Simulation summary

formula & case & method & remark & result \\
\hline
step in which adsorbed CH3C(O)NCH2 and adsorbed O react to give adsorbed CH3C(O)NCH and adsorbed OH on Ru(0001) & - & RPBE//rev-vdW-DF2 & not checked against measurements & reaction energy (each species adsorbed separately) 0.71 eV \\
coherently strained Ni film on bare cubic TaN(100) & - & r2SCAN+rVV10 & this method missed its lab check on wetting; includes a change of the substrate itself; a soft, vacancy-free slab, unlike the real crystal; the slab's layers can slide, which moves energies by 0.2 eV & energy per atom to add monolayer 3 from the unstrained bulk metal 0.09 eV \\
reaction CH* → C* + H* on N-terminated ε-TaN(10-11) & - & RPBE//rev-vdW-DF2 & not checked against measurements & reaction energy (each species adsorbed separately) 0.64 eV \\
bare W(110) versus 4H-SiC(0001), with one OH on each top Si atom & initial uptake of tetrakis(dimethylamido)hafnium after the inhibitor aniline (100 Pa; a full layer wherever it stays), p_precursor = 10 Pa & transition-state theory on r2SCAN+rVV10 (no better than guessing on published processes) & this method missed its lab check on sticking probabilities; first steps on ideal surfaces, not a film's selectivity; this approach missed its lab check on selectivity; uptake on W(110) is rough; uptake on hydroxylated SiC may be too high & log10 of the uptake rate on W(110) over that on hydroxylated SiC (150 °C) -3.9; log10 of the uptake rate on W(110) over that on hydroxylated SiC (250 °C) -4.8; log10 of the uptake rate on W(110) over that on hydroxylated SiC (350 °C) -4.1 \\